Computed values

interstitial H near the interface of SiO2 on Si0.75Ge0.25(110) strained to Si, 0.1 Å into the Si0.75Ge0.25 from interface 2, bonded to 2 Si at charge +1, bonded to 1 Si at charge -1 | r²SCAN (remark: one site in one model; shallow levels aren't counted; its depth differs with its charge) | stable charge with the Fermi level at the VBM of Si0.75Ge0.25 1 e | stable charge with the Fermi level at the CBM of Si0.75Ge0.25 -1 e
bare MgO(100), surface O atom (bonded to C of the adsorbate; 3.5 Å above the adsorbate-free surface's top heavy atom) beside reacted CF2 (split into CO (with O from the slab, on Mg) and 2 × F (on Mg)), coverage 0.71 per nm² | r2SCAN ΔSCF on r2SCAN+rVV10 geometries (remark: its lab check passed, but had no case like this; other products may be lower) | initial-state part of the O 1s shift (relative to the substrate's own line) 4.14 eV
bare Cu(111) vs. a-SiO2 (4.1 OH/nm²), initial uptake of HfI4 after the inhibitor bis(dimethylamino)dimethylsilane (100 Pa; a layer with a one-molecule gap in each cell wherever it stays), precursor gas at 10 Pa | transition-state theory on rev-vdW-DF2//r2SCAN+rVV10 (no better than guessing on published processes) (remark: this method missed its lab check on sticking probabilities; first steps on ideal surfaces, not a film's selectivity; one patch of a glass that a learned potential made; the reference surface relaxed to a lower form; the slab has a lower form; this approach missed its lab check on selectivity; uptake on Cu(111) may be too high; uptake on SiO2 may be too high) | log10 of the uptake rate on Cu(111) over that on SiO2 (150 °C) 4.4 | log10 of the uptake rate on Cu(111) over that on SiO2 (250 °C) 4.6
inward diffusion of S at the Si-terminated tetragonal MoSi2(112) surface, 1.2 S atoms/nm², from its most stable site on the surface to that up to 2.15 Å deep | RPBE + harmonic transition-state theory on rescaled rev-vdW-DF2 geometries and vibrations (remark: not checked against measurements; rough, as the saddle is mainly a motion of other atoms; the saddle leads to a state with a displaced host atom) | log10 of the rate constant in s⁻¹ (200 °C) -44.7 | log10 of the rate constant in s⁻¹ (300 °C) -34.7 | log10 of the rate constant in s⁻¹ (400 °C) -27.7
hafnium zirconate (HfZrO4) (Pc), Ti dopant on a Hf site, polar orthorhombic phase, Hf and Zr in alternate (001) planes, charge -2, spin 1, about C1 symmetry, nucleus: O with 2 Zr at 2.09 to 2.21 Å, 1 Hf at 2.13 Å and 1 Ti at 2.26 Å, 2.26 Å from the atom with the most spin | DD-PBE0 on HSE06 geometries | isotropic ¹⁷O hyperfine coupling a 0.73 MHz | axial ¹⁷O hyperfine coupling b (A∥ = a + 2b) -0.86 MHz | quadrupole coupling eQVzz/h of ¹⁷O -1.34 MHz | net spin on the atom (in its Voronoi cell) 0.036 electrons
CuCl2(001), ligand transfer Cl* + Al(CH3)3 → CH3* + AlCl(CH3)2, which hands CH3 to a top Cu atom (originally bonded to 4 Cl), 1.67 nm² cell | rev-vdW-DF2//r2SCAN+rVV10 (remark: r2SCAN+rVV10 missed its lab check on barriers; a higher saddle may lie on the way; a lower magnetic state may exist; a lower path may exist; a spin crossing wasn't calculated; its electronic state is in doubt) | activation barrier (from the adsorbed state) 0.60 eV | transition-state energy (relative to the separated reactants) 0.06 eV | reverse barrier (from the adsorbed products) 1.00 eV | overall barrier (largest rise from any state to a later one, desorption included) 0.60 eV
C on an interfacial Si site (coincidence interface, Si-terminated CoSi2(111) / Ru(0001)), 1 solute per 0.86 nm², 7:13 surface unit cell match, twist angle 5.2°, Ru strain 2% and 2% | GGA-PBEsol (remark: not checked against measurements; an idealized interface, with no sites tried inside the Ru; the solute relaxes over 1 Å off that site) | segregation energy from a substitutional site in bulk CoSi2 (negative if bound) (most stable site) -1.18 eV
pristine (0001) facet of Ru, ordered monolayer of the phosphonic acid C12H27O3P (R-PO(OH)2 → RPO3* + H2, R = dodecyl), 4.54 molecules/nm², 2 per cell | r2SCAN+rVV10 on rev-vdW-DF2 geometries (remark: this kind of calculation missed its lab check; such changes were mostly too negative) | change in work function on coating -1.10 eV
gas-phase dissociative ionization e⁻ + TaCl(OMe) → TaCl⁺ + OCH3 + 2 e⁻ | PBE0-D3(BJ)//ωB97X-D3(BJ) (remark: not checked against measurements; a ground state's spin is unsure) | thermochemical threshold energy at 0 K 12.62 eV
polar orthorhombic (Pca21) Hf0.5Zr0.5O2 with Ce on 6.25% of the cation sites, film orientation (111), biaxial strain -1%, alloy model: one Hf15Zr15Ce2O64 SQS, domain state: single, tensor axes: 1 = long axis, 3 = P direction from the fluorite reference | r2SCAN+rVV10 (remark: not checked against measurements) | piezoelectric constant e33 -1.72 C/m² | piezoelectric constant e31 -1.36 C/m² | piezoelectric constant e32 -1.66 C/m² | piezoelectric constant e15 -0.15 C/m² | piezoelectric constant e24 0.71 C/m²
gallium zinc oxide (amorphous, 1 Ga per 5 Zn), Zn atom (bonded to 3 O and 1 H; to 4 O without the defect; 2.12 Å from the defect) at an O vacancy holding one H (charge +1; as H on metal; the missing O was bonded to 1 Ga and 3 Zn; nearest metals Zn at 1.5 Å, Zn at 2.1 Å, Zn at 2.1 Å, Ga at 2.4 Å and Zn at 3.4 Å) | HSE06 on r2SCAN geometries (remark: such values missed their lab check; a learned potential made the glass) | quadrupole coupling C_Q of ⁶⁷Zn 41.7 MHz
aqueous conversion of [Fe(C4H5NO4)(H2O)3]⁺ (octahedral, sextet, ligand bound by 1 amine N and 2 carboxyl O) to [Fe(C4H5NO4)(H2O)4]⁺ (capped trigonal prismatic, sextet, ligand bound by 1 amine N and 2 carboxyl O), balanced by liquid water; ligand, in any protonation state: iminodiacetate | ωB97M-V/SMD//B3LYP-D4 with no outer waters (remark: not checked against measurements) | standard Gibbs energy change at 25 °C 23.3 kJ/mol
Ge(100)-2×1 covered by OH and H (one each per dimer), same-side OH arrangement along the dimer row, reaction O-H* + Hf(NEtMe)4 → O-Hf(NEtMe)3* + HNEtMe (first ligand exchange), in-plane supercell area 1.28 nm² | RPBE//r2SCAN+rVV10 (remark: not checked against measurements) | reaction energy (from the separated reactants to the separated products) -0.81 eV | reaction energy (from the separated reactants to the separated products, at the best site found) -0.66 eV | reaction energy (from the separated reactants to the adsorbed products, before desorption) 0.23 eV | desorption energy of the gaseous product -1.03 eV
Si-O bond-breaking step in the wet etch of Si(OSiH3)2(CH3)-OSiH3 (low-k organosilicate glass cluster model) by aqueous HF with H3PO4, 3 extra explicit H2O, [preassociated etchant] = 1 M, associative mechanism | r2SCAN-D4/SMD//B3LYP-D4 (remark: this method missed its lab check) | Gibbs energy barrier at 25 °C (largest rise from the reactants or any minimum reached first) 73.3 kJ/mol | log10 of the Eyring rate per bond in s⁻¹ (25 °C, 1 mol/L of preassociated etchant) -0.1
amorphous HfO2 surface with an OH density of 6.7 nm⁻², reaction PCl3 → PCl2* + Cl*, in-plane cell area 1.19 nm² | ωB97M-V//r2SCAN+rVV10 (remark: not checked against measurements; one patch of a glass that a learned potential made; other bonds change too) | reaction energy (from the separated reactants to the adsorbed products) -2.15 eV
amorphous In-Ga-Zn oxide (In:Ga:Zn = 2:3:1), Ga atom (neighbours O at 1.78, 1.82 and 1.91 Å; nearest metal In at 3.09 Å; 1.77 Å from the defect) at an O vacancy (charge +1; the missing O was bonded to 2 In and 1 Ga; nearest metals In at 1.7 Å, Ga at 1.8 Å, In at 2.5 Å, Ga at 2.9 Å and Zn at 3.0 Å) | r²SCAN (remark: not checked against measurements; a learned potential made the glass; this method's Ga and In couplings were 30 to 70% too small in two measured radicals; the isotropic part lacks core polarization; this form is never the stable one in HSE06) | isotropic ⁶⁹Ga hyperfine coupling 694 MHz | principal ⁶⁹Ga hyperfine value (smallest in size) 642 MHz | principal ⁶⁹Ga hyperfine value (middle in size) 647 MHz | principal ⁶⁹Ga hyperfine value (largest in size) 793 MHz
B_i at the (113) twin boundary in TiSi2 (C54), 2.79 solutes/nm², a < b < c setting | r2SCAN + Landauer transport (remark: this method missed its lab check on pure metals' clean boundaries; may not be converged) | specific resistance added to the clean boundary's 0.010 fΩ m² | specific resistance 1.68 fΩ m² | mean electron reflection probability 50.2 % | Landauer conductance per area 0.2987 ×10¹⁵ S/m²
S in place of one Rh atom 0.8 Å below the Si-terminated MnP-type RhSi(011) surface, axes b < a < c, S relaxes off the site | BEEF-vdW on rescaled rev-vdW-DF2 geometries (remark: the same calculation in rev-vdW-DF2 missed its lab check on pure metals) | substitution energy (S taken from gaseous H2S minus H2, Rh returned to solid Rh) 1.48 eV | segregation energy (from the like site 3.3 Å deep, negative if this site is favored) -1.42 eV
aqueous species Ga(C3H4N2)(OH)(H2O)4²⁺, octahedral, singlet, ligand bound by 1 ring N, protonated at ring N; ligand, in any protonation state: imidazole | ωB97M-V/SMD//B3LYP-D4 with no outer waters | Wiberg bond order from Ga to the ligand's ring N 0.49 | Wiberg bond order from Ga to hydroxide 0.67 | Wiberg bond order from Ga to water 0.34
bare Si(100) in the p(2×2) buckled-dimer reconstruction, C atom (bonded to H, 2 C and Pt) of intact adsorbed Pt(MeCp)Me3, areal coverage of 0.85 per square nanometer | r2SCAN on r2SCAN+rVV10 geometries (remark: partly dissociated, with a bond stretched by over 18%; at best metastable, as a reacted form is lower; less sure, as electrons probably drifted into a level that the hole pulls down) | Bader charge of C (with the core hole, counting its charge) -1.20 e | adsorbate's gain of Bader electrons with the core hole (which overstates the charge transfer) 0.26
amorphous TiO2 surface with an OH density of 4.1 nm⁻², MoCl5 adsorbed on a full inhibitor layer of acetylacetone (enol) (bound by Hacac + OH* → C5H7O2* + H2O; 2.0 per nm²), less one molecule per cell,, in-plane cell area 1.46 nm² | transition-state theory on r2SCAN+rVV10 (remark: not checked against measurements; one patch of a glass that a learned potential made; with estimated vibrations) | Arrhenius activation energy of molecular desorption (400 °C) 1.14 eV | log10 of the prefactor of molecular desorption in s⁻¹ (400 °C) 17.2 | log10 of the rate constant of molecular desorption in s⁻¹ (250 °C) 6.2 | log10 of the rate constant of molecular desorption in s⁻¹ (400 °C) 8.6 | log10 of the rate constant of molecular desorption in s⁻¹ (550 °C) 10.2
fluorine incorporated in place of oxygen in an amorphous oxide of In, Ga and Zn in the atomic ratio 3:1:1, O site originally coordinated by Ga (1.83 Å) and two In (2.07, 2.20 Å), E_F at the CBM, referenced to ½F2 and ½O2 | HSE06 (relaxed in HSE06) (remark: a learned potential made the glass; not checked against measurements; one site in one model; includes a lasting rearrangement of the glass) | formation energy (charge -1) 1.37 eV
polar orthorhombic (Pca21) HfO2 with Ti on 6.25% of the cation sites, epitaxially strained to the (111) plane of the polar phase at +3% biaxial strain, in its own lowest-energy orientation, single Hf30Ti2O64 SQS | HSE06 on r2SCAN+rVV10 geometries (remark: not checked against measurements) | energy relative to the polar Pca21 film 0.0 meV per formula unit
phosphosilicate glass (PSG) with P:Si = 1:8 (Si32P4O74 model), reaction Si-O + H2 → Si-H + H-O of one molecule with one Si-O bond, activated complex for one scissile bond (1.63 Å, chosen for a low TS), attacked Si center bound to 4 O, leaving-group O to 2 Si at 132° to the scissile bond | r2SCAN+rVV10 (remark: the glass is a bond-switching model) | imaginary wavenumber with the rest of the glass held still 1033 cm-1 | distance from the attacked Si to the leaving O 1.94 Å | distance from the attacked Si to the molecule's attacking H 1.63 Å | distance from the molecule's attacking H to the transferred H 0.98 Å | distance from the leaving O to the transferred H 1.26 Å